Computed values

Cu [Fm-3m], Mo-F pair (Mo on Cu's site and F on Cu's site), 108-site supercell, 4.58 Å apart, on lattice sites 4.37 Å apart, sharing no host neighbours; PBEsol on rescaled r2SCAN geometries (remark: the same calculation in r2SCAN missed its lab check on indium's pairs in Cu and Ag); binding energy E<sub>b</sub> (positive values indicate an attractive interaction) 0.071 eV